Simulation summary

compound; space group; case; method; remark; magnetic moment [μ_B/atom]
Ni3Cu; #221; (111)-oriented surface, 10.1 Å slab; WC; -; 0.41
FeHfGe; #189; (10-10)-oriented surface, 11.2 Å slab; DFT (PBEsol); doubtful; 0.23
Ni2Pd; #164; -; DFT (PBE); -; 0.56
CrAu3; Pm-3m; (111) surface, 9.3 Å film; DFT (r2SCAN); -; 1.16
Co2PtPd; Pmmm; -; DFT (PBE); -; 1.13
CuCdF4; #140; -; PBEsol+U; -; 0.17
ZnCo; #191; -; DFT (PBE); -; 0.65
VTiO4; #7; -; PBE+rVV10L; -; 0.17
CoAl; R-3m; (10-10) surface, 5.5 Å film; DFT (PBE); -; 0.45
aluminum; -; (10-10)-oriented slab, ca. 7 Å thick, outermost aluminum exchanged for ruthenium; RPBE; -; 0.06
fcc cobalt; -; (111)-oriented surface, 8.0 Å slab; DFT (PBEsol); -; 1.69
β-Mn2V2O7; C2/m; -; PBEsol0; not the ground state; 0.91